{"formula": "surface reaction Si2H6_ads → SiH3SiH2_ads + H_ads on Mo(110) with 7.1 × 10¹⁴ cm⁻² of preadsorbed F", "case": "periodic surface cell of 1.12 square nanometres", "xc": "harmonic transition-state theory on optB88-vdW//rev-vdW-DF2", "remark": "the same calculation in rev-vdW-DF2 missed its lab check on clean surfaces' barriers; the layer rearranges into a higher form than its reference, and a lower one may exist; an adsorbate has partly split", "log10 kb (s⁻¹ per site, unit coverages) at 300 °C": 11.2}
{"formula": "α-AlF3(11-20)", "case": "reaction Al(NMe2)* + F* + Ga(NMe2)3(g) → Al(NMe2)2* + GaF(NMe2)2(g) at a top Al atom (originally bonded to 5 F), in-plane supercell area: 1.39 nm2", "xc": "ωB97M-V//r2SCAN+rVV10", "remark": "not checked against measurements; a state may be metastable", "ligand uptake energy (negative = exothermic) [eV]": 0.19}
{"formula": "amorphous InGaO_x (In/Ga = 1/1)", "case": "Ga atom (neighbours O at 1.83, 1.86, 1.86 and 1.89 Å; nearest metal Ga at 3.16 Å; 3.61 Å from the defect) at interstitial H (charge +1; as a hydroxyl; nearest metals Ga at 2.5 Å, In at 2.7 Å, In at 2.7 Å, Ga at 2.8 Å and In at 3.1 Å)", "xc": "DFT-r2SCAN", "remark": "such values missed their lab check; a learned potential made the glass", "C_Q(⁷¹Ga) [MHz]": -16.0, "η (EFG)": 0.63}
{"formula": "hexagonal GaN", "case": "tin-fluorine pair (Sn_Ga–F_i), charge 0, Cs symmetry, local vibrational mode: the 3rd highest of 6, mostly of atoms other than the defect's F", "xc": "RPBE at r2SCAN's lattice", "remark": "may lie within the host's longitudinal optical band", "harmonic frequency ω [cm⁻¹]": 776}
{"formula": "alpha-Al2O3", "sg": "R-3c", "case": "rhodium in an interstitial position (Rh_i), charge +2, spin 1/2, about Ci symmetry, nucleus: O with 4 Al at 1.85 to 1.98 Å, 4.67 Å from the atom with the most spin, mean of 2 alike", "xc": "DFT-HSE06", "smallest-magnitude principal value of the ¹⁷O hyperfine tensor [MHz]": -2.79, "¹⁷O HFC principal value Aii (second largest in magnitude) [MHz]": -2.83, "¹⁷O HFC principal value Aii (greatest in magnitude) [MHz]": -4.99, "core-polarization contribution to the ¹⁷O isotropic hyperfine coupling constant [MHz]": 0.43}
{"formula": "surface reaction Ta(CH3)3Cl2(a) → Ta(CH3)2Cl2(a) + CH3(a) on Al-terminated Al3Ta(110) with H preadsorbed at 17.2 atoms nm⁻²", "case": "periodic surface cell of 1.4 square nanometres", "xc": "harmonic transition-state theory on r2SCAN+rVV10//rev-vdW-DF2", "remark": "the same calculation in rev-vdW-DF2 missed its lab check on clean surfaces' barriers; the surface itself rearranges; the layer rearranges into a higher form than its reference, and a lower one may exist; the search may have missed a lower arrangement of the layer; may include a further rebuilding of the surface; only an estimate, as no saddle converged; may be too fast, as any rise to the separated fragments isn't counted; DFT didn't follow the whole path", "log10 of the rate constant of the forward reaction in s⁻¹ at 200 °C": 0.3, "log10 of the rate constant of the forward reaction in s⁻¹ at 300 °C": 2.4, "log10 of the rate constant of the forward reaction in s⁻¹ at 400 °C": 3.9}
{"formula": "Si-Cl bond cleavage in Si(SiH3)3-Cl (cluster model of halogen-etched Si) by aqueous HF2⁻", "case": "microsolvated with 1 extra H2O, 1 mol·L⁻¹ etchant, associative (via adduct)", "xc": "ωB97M-V/SMD//B3LYP-D4", "remark": "this method missed its lab check; with so few waters the separated reactants lie too high, so the etchant seems too reactive", "electronic energy of the reactant complex relative to the isolated reactants [kJ/mol]": -37.9, "electronic energy of transition state 1 (silicon–fluorine bond formation) referenced to the infinitely separated reactants [kJ/mol]": -42.2, "adduct-intermediate electronic energy measured from the reactants at infinite separation [kJ/mol]": -78.0, "ΔE_elec of the product complex vs. separated reactants [kJ/mol]": -85.3}
{"formula": "O vacancy with 2 N in place of 2 O beside it near the interface of orthorhombic HfO2(100) on amorphous SiO2", "case": "located 0.7 Å inside the orthorhombic HfO2 layer from interface 1", "xc": "DFT-HSE06", "remark": "one site in one model; involves a charge at which two N have bonded as N2 or its anion; the defect moves or rebonds away from this site; includes a wider rearrangement of the stack; this method missed its lab check", "trap level Et(+4/+3) referenced to EV of orthorhombic HfO2 [eV]": 2.37, "trap level Et(+3/0) referenced to EV of orthorhombic HfO2 [eV]": 3.50}
{"formula": "gaseous HfHF2", "case": "name: difluorohydridohafnium", "xc": "G0W0@ωB97X-D3(BJ)//ωB97X-D3(BJ)", "remark": "not checked against measurements", "ionization energy of occupied level 1, counted from the highest, degenerate levels grouped [eV]": 8.0, "ionization energy of occupied level 2, counted from the highest, degenerate levels grouped [eV]": 11.4, "ionization energy of occupied level 3, counted from the highest, degenerate levels grouped [eV]": 15.0, "ionization energy of occupied level 4, counted from the highest, degenerate levels grouped [eV]": 15.3, "ionization energy of occupied level 5, counted from the highest, degenerate levels grouped [eV]": 15.7, "ionization energy of occupied level 6, counted from the highest, degenerate levels grouped [eV]": 16.3}
{"formula": "substrate-free SnO2 film (tetragonal rutile, P42/mnm) with (110) orientation and 6 layers of cations", "case": "2×1 cell, bare, doped with 2 N for O and 1 O vacancy per 43 Å² cell, dopants in the middle layers", "xc": "r2SCAN+rVV10", "remark": "not checked against measurements; the k-mesh can miss a band edge", "ionization energy of the surface with the higher vacuum level [eV]": 7.59, "depth of the valence band maximum below the lower of the two surface vacuum levels [eV]": 7.55, "EEA on the high-vacuum-level side of the film [eV]": 6.60, "lower-vacuum-level-side electron affinity [eV]": 6.57, "calculated bandgap energy (counting any surface states) [eV]": 1.0}
{"formula": "fluorinated monoclinic ZrO2(-111), with 18.0 F per nm²", "case": "ligand transfer F* + In(CH3)3 → CH3* + InF(CH3)2, which hands CH3 to a top Zr atom (originally bonded to 5 F and 3 O), 1.33 nm² cell", "xc": "transition-state theory on RPBE//r2SCAN+rVV10", "remark": "r2SCAN+rVV10 missed its lab check on barriers; a lower path may exist; the products lie above the transition state; the starting site has a lower form; the surface is metastable, as it has a lower form", "log10 of the pseudo-first-order rate constant in s⁻¹ per free site, from the gas at 1 Torr and 150 °C": -13.8, "log10 of the pseudo-first-order rate constant in s⁻¹ per free site, from the gas at 1 Torr and 250 °C": -11.3, "log10 of the pseudo-first-order rate constant in s⁻¹ per free site, from the gas at 1 Torr and 350 °C": -9.6}
{"formula": "4H-SiC(0001), with one H on each top Si atom, after replacing 9.2 H per nm² by I", "case": "0.98 nm² cell", "xc": "r2SCAN+rVV10", "remark": "a rebuilt layer, which a real surface needn't reach; on the hexagonally stacked one of this polytype's two terraces", "pre-modification mean Bader charge, lifted surface Si bonded to 4 added I [e]": 2.87, "⟨q_Bader⟩ after modification, lifted surface Si bonded to 4 added I [e]": 1.20}
{"formula": "vacancy-compensated Er-doped Hf0.5Zr0.5O2 in the antipolar Pbca structure, 6.25% Er on cation sites, 1.56% V_O on O sites", "case": "in-plane lattice fixed to the polar phase's (111) plane at +2% biaxial strain, most stable orientation of this phase, one Hf15Zr15Er2O63 special quasirandom structure", "xc": "HSE06 on r2SCAN+rVV10 geometries", "remark": "not checked against measurements; 4f levels left out", "energy of the highest filled state with respect to the polar Pca2_1 film's, with the anions as the alignment reference [eV]": -0.07, "ΔE_CBM vs polar Pca21 film (anion alignment) [eV]": 0.14}
{"formula": "vacant O site near the boundary between non-crystalline La2O3 and non-crystalline HfO2", "case": "site with 1 Hf and 3 La neighbors in amorphous La2O3, 0.4 Å away from interface 2", "xc": "DFT-r2SCAN", "remark": "one site in one model; shallow levels aren't counted; the defect moves or rebonds away from this site; a lower structure may be missing", "preferred charge state for a Fermi level at the valence band top of amorphous La2O3 [e]": 2, "defect charge state with the Fermi level at the conduction band edge of amorphous La2O3 [e]": 0.00}
{"formula": "MgZn3Se4", "sg": "P-43m", "case": "gallium at the zinc position (GaZn), ordered alloy", "xc": "DFT-r2SCAN", "number of unpaired electrons (q = +1)": 0.0, "number of unpaired electrons (q = 0)": 1}
{"formula": "amorphous mixed oxide of indium, gallium and zinc in the atomic proportions 1:3:6", "case": "O atom (bonded to 2 In and 2 Zn; 2.70 Å from the defect) at interstitial H (charge -1; as H on metal; nearest metals Zn at 1.6 Å, Zn at 1.8 Å, Ga at 2.5 Å, Zn at 3.1 Å and In at 3.2 Å)", "xc": "DFT-r2SCAN", "remark": "such values missed their lab check; a learned potential made the glass; usually not the lowest form at this charge", "¹⁷O quadrupole coupling constant (C_Q) [MHz]": 3.72, "η (EFG)": 0.44}
{"formula": "step Ir(acac)(CO)2* → Ir(CH3C(O)CC(CH3)O)(CO)2* + H* on the (111) surface of iridium precovered with 11.2 Al atoms per square nanometre", "case": "1.61 nm² cell, acac: acetylacetonate", "xc": "harmonic transition-state theory on rev-vdW-DF2", "remark": "this method missed its lab check on clean surfaces' barriers; the surface itself rearranges; a bond is so stretched that an adsorbate may be little more than its pieces; the layer rearranges into a higher form than its reference, and a lower one may exist; it may split as it lands; the barrier may be far too high, as the path may not begin at the reactant's lowest pose; the search may have missed a lower arrangement of the layer; the barrier may be too low, as DFT didn't follow the whole path; may be too fast, as any rise to the separated fragments isn't counted", "log10 of the rate constant of the forward reaction in s⁻¹ at 200 °C": 0.7, "log10 of the rate constant of the forward reaction in s⁻¹ at 300 °C": 2.8, "log10 of the rate constant of the forward reaction in s⁻¹ at 400 °C": 4.2}
{"formula": "AlN", "sg": "F-43m", "case": "(100) slab, N atom 2.05 Å below the topmost atom on the N-terminated side of a relaxed 19.7 Å thick (1×1) slab, other side Al-terminated, cleaved between planes 1.09 Å apart", "xc": "DFT-r2SCAN", "remark": "may depend on the slab's thickness", "vertical shift from the bulk lattice site (positive towards the vacuum) [Å]": -0.01, "lateral displacement relative to the bulk-terminated position [Å]": 0.00, "QTAIM atomic charge [e]": -2.35, "shortest nitrogen-aluminum distance [Å]": 1.882, "site-resolved magnetic moment [μB]": 0.09}
{"formula": "hydroxylated (101) face of α-cristobalite SiO2 with 4.9 OH nm⁻² present as single silanols", "case": "band of the Si-O stretch of OH bonded to Si (mixed with the bend of OH bonded to Si; motion of the slab's own bonds; 6 modes per cell) at the reacting site before the step O-H* + HfCp(NMe2)3 → O-Hf(C5H5)(NMe2)2* + HNMe2, slab model with a cell area of 1.6 nm²", "xc": "rev-vdW-DF2", "avg. bond length (stretching bonds) [Å]": 1.645}
{"formula": "homogeneous gas-phase protolytic reaction between NbCl4F and HF producing NbCl3F2 and HCl", "xc": "PW6B95-D3(BJ)//ωB97X-D3(BJ)", "remark": "the same calculation in ωB97M-V missed its lab check on activation energies", "enthalpy barrier at 298 K with respect to the free reactants on the singlet potential energy surface [kJ/mol]": 3.9}
{"formula": "a single Ni adatom at a close-packed step of Ta(110)", "xc": "DFT-PBEsol", "minimum Ta distance at the step's foot [Å]": 2.36, "AIM atomic charge at the step's foot [e]": -0.68, "magnitude of the Hirshfeld spin moment at the step's foot [μB]": 0.00}
{"formula": "unsupported 6-cation-layer ZrO2 (-111) slab cleaved from the monoclinic P21/c phase", "case": "bare, doped with 1 Ta for Zr and 1 N for O per 44 Å² cell, dopants in the middle layers", "xc": "r2SCAN+rVV10", "remark": "not checked against measurements", "dissolution energy of monoclinic TaON in the host, releasing monoclinic ZrO2 [eV per Ta]": 0.514, "magnitude of the dopant-induced change in the vacuum potential step across the slab [eV]": 0.12}
{"formula": "S_C with additional H in the near-interface region of SiO2/4H-SiC(11-20)", "case": "site 2.2 Å into 4H-SiC from slab interface 1", "xc": "DFT-HSE06", "remark": "one site in one model; not checked against measurements", "binding energy (positive if bound) relative to interstitial H 6.8 Å into the 4H-SiC, Fermi level at mid-gap of 4H-SiC [eV]": 2.61, "Eb (positive = bound) vs. H_i at 6.8 Å depth in 4H-SiC, EF = E_CBM of 4H-SiC [eV]": 0.48}
{"formula": "B at the coincidence interface of Ir(111) with N-terminated wurtzite AlN(000-1)", "case": "one solute atom per 0.77 nm², matched at 4:3 surface cells, rotated by 30°, AlN strained by 1% and 1%", "xc": "DFT-PBEsol", "remark": "the same calculation in r2SCAN missed its lab check; an idealized interface, with no sites tried inside the AlN; the fracture surfaces are metastable; includes a transfer of charge that parted faces wouldn't have", "ΔW_sep per solute atom (Rice-Wang), solute on the AlN fracture surface, negative for embrittlement [eV]": -3.51}